First-principles data

| Crystal | Space group | Case | Method | Remark | Iridium-193 hyperfine tensor eigenvalue closest to zero [MHz] | Principal ¹⁹³Ir hyperfine coupling constant (second largest in magnitude) [MHz] | Principal ¹⁹³Ir hyperfine coupling constant (largest in magnitude) [MHz] |
|---|---|---|---|---|---|---|---|
| diamond cubic Si | Fd-3m | interstitial Ir, charge 0, spin 1/2, about Cs symmetry, nucleus: Ir with 6 Si at 2.33 to 2.44 Å, part of the defect, 2.33 Å from the atom with the most spin | HSE | transition-metal guests' couplings missed their lab check; much of the isotropic part may be the PAW potential's error; the PAW potential made test molecules' isotropic parts too large; the orbital term is left out, and may be large; the isotropic part lacks core polarization; in a test radical the isotropic part was over 25% off the all-electron value | -40.8 | -41.0 | -56.5 |